{"formula": "SiH₂I₂* dissociation into SiHI₂* and H* on Si-terminated Mo₃Si(110) with 7.4 preadsorbed Br atoms per nm²", "case": "periodic surface cell of 1.35 square nanometres", "xc": "RPBE//rev-vdW-DF2", "remark": "the layer rearranges into a higher form than its reference, and a lower one may exist; any barrier to entering the layer is left out; only an estimate, as no saddle converged", "transition-state level on the energy profile, with the gas-phase reactant as zero [eV]": 2.34}
{"formula": "reaction Ru(acac)2(CO)₂* → Ru(CH₃C(O)CHC(CH₂)O)(acac)(CO)₂* + H* on Ru(0001) predosed with 7.5 O per nm²", "case": "1.59 nm² cell, acac: acetylacetonate", "xc": "RPBE//rev-vdW-DF2", "remark": "any barrier to entering the layer is left out", "transition-state level on the energy profile, with the gas-phase reactant as zero [eV]": 1.94}